Ag₅Al₂ in P1̄, indium substitutional on aluminum, 1 in 8; DFT (r2SCAN); electronic density of states near the Fermi level (within about 0.4 eV): 0.264 states/eV per atom
Mg2Ni3B in R-3m, neutral Mg vacancy, 24-atom cell; AM05; electronic density of states near the Fermi level (within about 0.4 eV): 0.552 states/eV per atom
Ti₃GaN₂ in P6₃/mmc; DFT (r2SCAN); electronic density of states near the Fermi level (within about 0.4 eV): 0.470 states/eV per atom
Sc₄SbS₃ in P6₃/mmc, neutral scandium-on-antimony antisite defect, 48-atom cell; hybrid DFT (HSE06); electronic density of states near the Fermi level (within about 0.4 eV): 0.405 states/eV per atom
Hf₃Zr₃In in P6₃/m, lead substitutional on indium, 1 in 4; DFT (LDA); electronic density of states near the Fermi level (within about 0.4 eV): 1.105 states/eV per atom
Ca₂Zn₄InGa₃ in P4̄m2, magnesium substitutional on indium, 1 in 4; vdW-DF2; electronic density of states near the Fermi level (within about 0.4 eV): 0.374 states/eV per atom
Ti2CoNi2Si4 in P3m1; DFT (r2SCAN); electronic density of states near the Fermi level (within about 0.4 eV): 0.316 states/eV per atom
Zr₃TiO in Pm3̄m; HSEsol; electronic density of states near the Fermi level (within about 0.4 eV): 0.619 states/eV per atom
EuLaI₄ in C2/c, strontium substitutional on europium, 1 in 4; hybrid DFT (HSE06) (remark: doubtful); electronic density of states near the Fermi level (within about 0.4 eV): 0.116 states/eV per atom
ZrTi2VN4 in R-3m, C substituting for N (next to 3 Ti and 3 Zr), 1 in 16; hybrid DFT (HSE06); electronic density of states near the Fermi level (within about 0.4 eV): 0.285 states/eV per atom
Zr₂MoB₆ in P6/mmm, titanium substitutional on zirconium, 1 in 12; DFT (r2SCAN); electronic density of states near the Fermi level (within about 0.4 eV): 0.360 states/eV per atom; maximum atom-resolved spin moment: 0.000 Bohr magnetons
Sr₂Ni₃Pd₃Sn in P1; hybrid DFT (HSE06); electronic density of states near the Fermi level (within about 0.4 eV): 0.304 states/eV per atom; ΔE_mix vs. C2/m Sr₂Pd₆Sn and C2/m Sr₂Ni₆Sn: 9.310 meV per atom
Fe₃Pd₄Ni in C2/m, silver substitutional on palladium, 1 in 16; DFT (LDA); electronic density of states near the Fermi level (within about 0.4 eV): 0.903 states/eV per atom; degree of spin polarisation around E_F: -60.90 %; total magnetic moment per cell: 43.14 Bohr magnetons; maximum atom-resolved spin moment: 3.033 Bohr magnetons
Pd₇Ag₅ in Pmm2, neutral vacancy on the silver sublattice (next to 5 Ag and 7 Pd), 36-atom cell; DFT (r2SCAN); electronic density of states near the Fermi level (within about 0.4 eV): 0.834 states/eV per atom
Y₅Co₂Si in Fmmm, copper substitutional on cobalt (site 1 of 2), 1 in 8; HISS (remark: doubtful: it relaxed to a cell whose proportions differ from the given one's by over 8%); electronic density of states near the Fermi level (within about 0.4 eV): 0.619 states/eV per atom
Ca₂Mg₃Pd in R3̄m, zinc substitutional on magnesium, 8.33% Zn; WC; electronic density of states near the Fermi level (within about 0.4 eV): 0.632 states/eV per atom
HfNb₂VC₄ in I4/mmm, neutral vacancy on the hafnium sublattice, 32-atom cell; r2SCAN+D3(BJ)-ATM+SOC; electronic density of states near the Fermi level (within about 0.4 eV): 0.342 states/eV per atom
TaRe₃S₄Te₄ in R3m; r2SCAN+SOC; electronic density of states near the Fermi level (within about 0.4 eV): 0.393 states/eV per atom
Rb2PdAgF6 in I4/mmm, neutral Ag interstitial, 30-atom cell; v2-sregTM; electronic density of states near the Fermi level (within about 0.4 eV): 0.206 states/eV per atom
La2IrPd in Fm-3m, Ni substituting for Ir, 1 in 8; DFT (r2SCAN); electronic density of states near the Fermi level (within about 0.4 eV): 0.584 states/eV per atom
Pd₁₀Au₂InBi₃ in Pmmm; DFT (r2SCAN) (remark: doubtful); electronic density of states near the Fermi level (within about 0.4 eV): 0.544 states/eV per atom
Sc4BiSe2 in P21/m; DFT (PBEsol); electronic density of states near the Fermi level (within about 0.4 eV): 0.657 states/eV per atom
AgCuZnGeTe4 in I-4; WC; electronic density of states near the Fermi level (within about 0.4 eV): 0.202 states/eV per atom
TiTaN in P3m1, zirconium substitutional on titanium, 25% Zr; DFT (LDA); electronic density of states near the Fermi level (within about 0.4 eV): 0.363 states/eV per atom